First-principles data

When SiH₃/C₆H₆-covered tetragonal MoSi₂(112) (Si-terminated, 1.8 C₆H₆/nm²) (1.65 nm² cell) is calculated with optB88-vdW//rev-vdW-DF2 (remark: the same calculation in rev-vdW-DF2 missed its lab check on clean surfaces; an adsorbed state may be short-lived), the formation energy (against SiH4(g) and H2(g)) is -0.64 eV.
We ran r²SCAN+rVV10//rev-vdW-DF2 on Ir(cod)Cp adsorbed on Ir(211) precovered with 5.5 H per nm² (1.82 nm² cell, cod: 1,5-cyclooctadiene) (remark: the same calculation in rev-vdW-DF2 missed its lab check on clean surfaces) and found that its formation energy (against Ir(cod)Cp(g)) is -3.00 eV and its change in adsorption energy from the clean surface (positive if weaker) is 1.59 eV.
When an O vacancy near the interface of amorphous HfO2 on monolayer WS2 (6.1 Å into the amorphous HfO2 from interface 2, at a site bonded to 3 Hf, Fermi level at the VBM of monolayer WS2, against O2 molecules) is calculated with HISS (remark: one site in one model; a nearby site is lower; a lower state of another sort isn't counted; not converged with the cell's size; a lower structure may be missing; not checked against measurements), the formation energy (charge +2) is 0.34 eV.
We ran optB88-vdW//rev-vdW-DF2 on atomic H adsorbed on Si-terminated MnP-type RhSi(011) (axes b < a < c) precovered with 4.4 CH2CHCH2 per nm² (1.58 nm² cell) (remark: the same calculation in rev-vdW-DF2 missed its lab check on clean surfaces) and found that its formation energy (against H2(g)) is -0.35 eV and its change in adsorption energy from the clean surface (positive if weaker) is -0.03 eV.
We ran rev-vdW-DF2 on CHCHC_ads on rhodium (100) (remark: this method missed its lab check) and found that its formation energy (against CH4(g) and H2(g)) is 2.97 eV.
When a single O vacancy near where noncrystalline Al₂O₃ meets the (112̄0) face of ZnO (0.8 Å into the amorphous Al2O3 from interface 2, at a site bonded to 2 Al + 1 Zn, Fermi level at the VBM of ZnO, against O2 molecules) is calculated with HSE06 hybrid DFT (remark: one site in one model; includes a wider rearrangement of the stack; not converged with the cell's size; a lower structure may be missing; not checked against measurements), the formation energy (charge +2) is -0.20 eV.
We ran HISS on the H interstitial at SiO₂/polar GaN interfaces (1.2 Å into the GaN from interface 1, the Ga face, (0001), of GaN against SiO2, bonded to 1 N at charge +1, bonded to 1 Ga at charge -1, Fermi level at the VBM of GaN, against H2 molecules) (remark: one site in one model; not checked against measurements) and found that its formation energy (charge +1) is -1.68 eV.
We ran rev-vdW-DF2 on Al(CH₂CHCH₂)Cl/NiAl(100) (Al-terminated) (remark: this method missed its lab check) and found that its formation energy (against Al(s), CH4(g), HCl(g) and H2(g)) is -0.17 eV.
When C2H5 adsorbed on Mo(110) precovered with 5.3 I per nm² (1.12 nm² cell) is calculated with r²SCAN+rVV10//rev-vdW-DF2 (remark: the same calculation in rev-vdW-DF2 missed its lab check on clean surfaces), the formation energy (against CH4(g) and H2(g)) is 1.26 eV and the change in adsorption energy from the clean surface (positive if weaker) is 0.88 eV.
When an O vacancy near the interface of orthorhombic Hf0.5Zr0.5O2(100) on amorphous Al2O3 (3.3 Å into the orthorhombic Hf0.5Zr0.5O2 from interface 1, at a site bonded to 1 Hf + 2 Zr, Fermi level at the VBM of orthorhombic Hf0.5Zr0.5O2, against O2 molecules) is calculated with r2SCAN meta-GGA (remark: one site in one model; not checked against measurements), the formation energy (charge +2) is 0.11 eV, the formation energy (charge +1) is 3.10 eV, the formation energy (charge 0) is 6.60 eV, the formation energy (charge -1) is 11.00 eV and the formation energy (charge -2) is 15.39 eV.
When SiCl/Si-terminated Mo₃Si(110) with an Cl precoverage of 4.4 nm⁻² (1.35 nm² cell) is calculated with optB88-vdW//rev-vdW-DF2 (remark: the same calculation in rev-vdW-DF2 missed its lab check on clean surfaces), the formation energy (against SiH4(g), HCl(g) and H2(g)) is -1.61 eV and the change in adsorption energy from the clean surface (positive if weaker) is -0.19 eV.
We ran r2SCAN meta-GGA on the H2O/2OH defect from one additional water molecule in amorphous In-Ga-Zn-O (cation composition 1:2:1) (at a site beside a void where it rests at charge 0 as two hydroxyls, with O bonded to Ga at 1.96 Å, Ga at 1.98 Å, and O bonded to In at 2.22 Å, In at 2.27 Å, In at 2.28 Å, Fermi level at the conduction band minimum, against water vapour) (remark: a learned potential made the glass; not checked against measurements, and a related check on crystals missed; without dispersion; one site in one model) and found that its formation energy (charge 0) is -1.78 eV.